Calculated properties

wurtzite aluminium nitride (space group P63mc, hexagonal), As on the N site, charge +2, spin 1, about Cs symmetry, nucleus: Al with 4 N at 1.85 to 2.15 Å, 1 As at 2.49 Å and 3 Al at 2.62 Å, 2.49 Å from the atom with the most spin
functional: PBEsol on HSE06 geometries
²⁷Al C_Q: 14.9 MHz
Voronoi spin population of the atom: 0.045 electrons

θ-aluminium oxide, N on the O site, charge 0, spin 1/2, on the O site with 3 Al at a mean 1.79 Å, about Cs symmetry, nucleus: Al with 3 O at 1.75 to 1.79 Å and 1 N at 1.82 Å, 1.82 Å from the atom with the most spin, mean of 2 alike
functional: PBEsol on HSE06 geometries
²⁷Al C_Q: 5.74 MHz
Voronoi spin population of the atom: 0.005 electrons